compound, symmetry, theory, total magnetic moment per atom [μB/atom]
TlInCl6, P312, r²SCAN+rVV10, 0.00
delta-Ni3Sb, -, r²SCAN, 0.00